DFT results

Sr5YO6 in C2/m
functional: r2SCAN meta-GGA
shear modulus μ: 65 GPa
Young's modulus E: 160 GPa

Co8N in Fm-3m
functional: r2SCAN meta-GGA
shear modulus μ: 100 GPa
Young's modulus E: 261 GPa

Mg2CoTa2O8 in C2/c
functional: r2SCAN meta-GGA
shear modulus μ: 69 GPa
Young's modulus E: 182 GPa

MgRh6GeAs3 in P-6m2
functional: r2SCAN+rVV10
shear modulus μ: 63 GPa
Young's modulus E: 171 GPa